First-principles data

Calculations on MgSc2ZrO (#123) with DFT-PBEsol yield a c33 of 201.2 GPa, a c44 of 66.40 GPa, a ħω_p (directional average) of 3.652 eV, a ħω_p,ab of 3.406 eV, a c-axis Drude plasma frequency of 4.100 eV and a mean ρ_0 × λ over crystal directions of 14.93 10⁻¹⁶ Ω m².

Calculations on Al7P3AsSb3 (R3m) with DFT-PBEsol yield a c33 of 133.7 GPa, a c44 of 30.51 GPa, a Hill-averaged Poisson ratio of 0.274, an empirical-model Hv of 5.381 GPa, a longitudinal wave velocity of the polycrystalline aggregate of 5.697 km s⁻¹ and an aggregate shear-wave velocity V_S of 3.181 km s⁻¹.

With DFT-PBEsol, we obtain for ZrCuSn (P63mc) a c33 of 165.4 GPa, a c44 of 80.64 GPa, a Hill-averaged Poisson ratio of 0.256, a longitudinal wave velocity of the polycrystalline aggregate of 5.046 km s⁻¹, an aggregate shear-wave velocity V_S of 2.888 km s⁻¹ and a Debye temperature Θ_D from the average sound velocity of 362.7 K.

Calculations on Hf3ZrIn2C2 (#156) with DFT-PBEsol yield a c33 of 252.0 GPa, a c44 of 87.11 GPa, a Hill-averaged Poisson ratio of 0.214, a longitudinal wave velocity of the polycrystalline aggregate of 5.031 km s⁻¹, an aggregate shear-wave velocity V_S of 3.035 km s⁻¹ and a Debye temperature Θ_D from the average sound velocity of 385.6 K.

With DFT-PBEsol, we obtain for SrAg2Al2 (#139) a c33 of 83.16 GPa, a c44 of 15.42 GPa, a ħω_p (directional average) of 5.610 eV, a ħω_p,ab of 5.326 eV, a c-axis Drude plasma frequency of 6.139 eV and a mean ρ_0 × λ over crystal directions of 11.96 10⁻¹⁶ Ω m².

With DFT-HSE06, we obtain for Mg2Y3Zn (#164) a c33 of 111.7 GPa, a c44 of 28.16 GPa, a Hill-averaged Poisson ratio of 0.222, a longitudinal wave velocity of the polycrystalline aggregate of 4.764 km s⁻¹, an aggregate shear-wave velocity V_S of 2.848 km s⁻¹ and a Debye temperature Θ_D from the average sound velocity of 316.2 K.

With DFT-PBEsol, we obtain for CsPbBiBr6 (P312) a c33 of 7.46 GPa, a c44 of 4.34 GPa, a Hill-averaged Poisson ratio of 0.365, a longitudinal wave velocity of the polycrystalline aggregate of 1.709 km s⁻¹, an aggregate shear-wave velocity V_S of 0.787 km s⁻¹ and a Debye temperature Θ_D from the average sound velocity of 75.14 K.

With DFT-PBEsol, we obtain for YAuIn5 (#123) a c33 of 84.21 GPa, a c44 of 13.01 GPa, a Hill-averaged Poisson ratio of 0.386, a longitudinal wave velocity of the polycrystalline aggregate of 3.217 km s⁻¹, an aggregate shear-wave velocity V_S of 1.387 km s⁻¹ and a Debye temperature Θ_D from the average sound velocity of 162.2 K.